MACE-MPA-0 (machine-learned potential) run on CaAg5 (space group F-43m) finished: lowest optical phonon frequency at Γ (imaginary shown as negative) = 37.88 cm-1